(001)Ge/GeO2 structure, Ge dangling bond (backed by three O) (charge -1; 3.4 Å into the amorphous GeO2 from the interface; nearest its centre are Ge at 0.0 Å, O at 1.9 Å and O at 1.9 Å) in a stack
functional: PBEsol on HSE06 geometries
remark: atoms' shifts narrowly missed their lab check; one small model of the interface
defect-induced Ge 2p BE shift in the initial-state approximation (one atom, 0.0 Å from the defect center): -1.97 eV
defect-induced initial-state O 1s binding-energy shift averaged over 2 atoms 1.9 Å from the defect center (lower-valued of 2 site types at that distance): -1.36 eV
initial-state O 1s core-level shift (CLS) in binding energy due to the defect for a single atom at 1.9 Å from its centre (higher in value of 2 inequivalent sites there): -1.21 eV
defect-induced Ge 2p BE shift in the initial-state approximation (one atom, 3.0 Å from the defect center): -0.81 eV
defect-induced Ge 2p BE shift in the initial-state approximation (one atom, 3.1 Å from the defect center): -0.85 eV
defect-induced Ge 2p BE shift in the initial-state approximation (one atom, 3.2 Å from the defect center): -0.73 eV